HSE06 on r²SCAN geometries run on amorphous GaZnO_x (Ga/Zn = 5/1), O atom (bonded to 3 Ga; 2.96 Å from the defect) at an O vacancy (charge +2; the missing O was bonded to 3 Ga; nearest metals Ga at 1.9 Å, Ga at 2.6 Å, Ga at 2.8 Å, Ga at 3.0 Å and Ga at 3.0 Å) (remark: such values missed their lab check; a learned potential made the glass; includes a lasting rearrangement of the glass) finished: quadrupole coupling C_Q of ¹⁷O = 4.55 MHz